Calculations on TiSnPt3Se10 (P3m1) with rVV10 yield a calculated E_gap of 0.00 eV.
Calculations on Na2H4InO4Cl (P4/nmm) with mBJ yield a calculated E_gap of 6.24 eV.
With DFT-r2SCAN, we obtain for CuO (P42/mmc) (+2.25% biaxial strain in the (110) plane, other dimensions held) a mean nearest-neighbour (NN) spacing of 1.968 Å, a minimum distance from Cu to its nearest neighbors of 1.968 Å and a distance from copper to the furthest atom in its first coordination sphere of 1.968 Å.
With DFT-PBEsol, we obtain for ordered Cd0.5Zn0.5Se0.25Te0.75 (P-4m2) a volume per atom of 29.4 A^3/atom.